Task: estimate the HSE result for GeSe4Sn2 in #12.
Answer: formation energy per atom -0.26 eV atom⁻¹

Q: What does r²SCAN give for Cs4CdHgTe4 (cesium cadmium mercury telluride) in #23?
A: The formation energy per atom is -1.03 eV atom⁻¹.

Q: What does rev-vdW-DF2 give for SbSe in #12?
A: The formation energy per atom is -0.13 eV atom⁻¹.

Task: estimate the DFT-LDA result for Sc2IrO6 (scandium iridium oxide) in #136 (remark: doubtful: it includes the strain energy of another functional's geometry).
Answer: formation energy per atom -2.56 eV atom⁻¹

Q: What does MACE-MPA-0 (machine-learned potential) give for LiSr4Ta3O12 (lithium strontium tantalum oxide) in #229?
A: The formation energy per atom is -3.07 eV atom⁻¹.

Q: What does LAK give for Sc4BiTe3 (scandium bismuth telluride) in #65 (remark: doubtful: it includes the strain energy of another functional's geometry)?
A: The formation energy per atom is -0.92 eV atom⁻¹.

Task: estimate the N12 result for ZrNi8 in I4/mmm (remark: doubtful: it includes the strain energy of another functional's geometry).
Answer: formation energy per atom -0.18 eV atom⁻¹

Q: What does GGA-PBEsol give for Al2In2S3Se in #8?
A: The formation energy per atom is -0.73 eV atom⁻¹.

Task: estimate the r²SCAN result for Pb4S2Se3Sn in #8.
Answer: formation energy per atom -0.62 eV atom⁻¹

Q: What does r²SCAN give for Pt3S7SeSn in #8 (remark: doubtful: it includes the strain energy of another functional's geometry)?
A: The formation energy per atom is -0.47 eV atom⁻¹.

Q: What does r2SCAN+rVV10 give for TaNbN2 (tantalum niobium nitride) in #44 (remark: doubtful: it includes the strain energy of another functional's geometry)?
A: The formation energy per atom is -1.41 eV atom⁻¹.

Q: What does HSE give for the Hf-Fe-Sn compound Hf6FeSn2 in #189?
A: The formation energy per atom is -0.23 eV atom⁻¹.

Q: What does HSE06+D3(BJ) give for a 2D slab of In2SSe2 in #12 (1L) (remark: doubtful: it includes the strain energy of another functional's geometry)?
A: The formation energy per atom is -0.55 eV atom⁻¹.

Task: estimate the r²SCAN result for the Cu-Ga-Sn compound CuGaSn in #166.
Answer: formation energy per atom 0.01 eV atom⁻¹

Task: estimate the DFT-LDA result for PtNiSi (platinum nickel silicide) in #129 (remark: doubtful: it includes the strain energy of another functional's geometry).
Answer: formation energy per atom -0.71 eV atom⁻¹

Task: estimate the HSE result for Cs4BeAs2 (cesium beryllium arsenide) in #166.
Answer: formation energy per atom -0.46 eV atom⁻¹

Q: What does TM give for SrPt2InSb (strontium platinum indium antimonide) in #11 (remark: doubtful: it includes the strain energy of another functional's geometry)?
A: The formation energy per atom is -0.73 eV atom⁻¹.

Task: estimate the PET-OMAD-S (machine-learned potential) result for the Mo-Ir compound MoIr5 in #12.
Answer: formation energy per atom -0.18 eV atom⁻¹

Task: estimate the GGA-PBEsol result for Mg2AlNb6C3 in Cm (remark: doubtful: it relaxed to a cell whose proportions differ from the given one's by over 8%).
Answer: formation energy per atom -0.41 eV atom⁻¹

Q: What does r²SCAN give for C3O8Si in #5?
A: The formation energy per atom is -1.42 eV atom⁻¹.

Task: estimate the optB88-vdW result for C4Si3Ti in #8 (remark: doubtful: it includes the strain energy of another functional's geometry).
Answer: formation energy per atom -0.18 eV atom⁻¹

Q: What does HSE give for IrPt2Sn4 in R-3m (remark: doubtful: it includes the strain energy of another functional's geometry)?
A: The formation energy per atom is -0.51 eV atom⁻¹.

Task: estimate the SCAN+rVV10 result for Hg2S6SeTeZn6 in #6 (remark: doubtful: it includes the strain energy of another functional's geometry).
Answer: formation energy per atom -0.66 eV atom⁻¹

Task: estimate the MACE-MPA-0+D3(BJ) (machine-learned potential) result for EuKNaNbO5 in #129.
Answer: formation energy per atom -2.65 eV atom⁻¹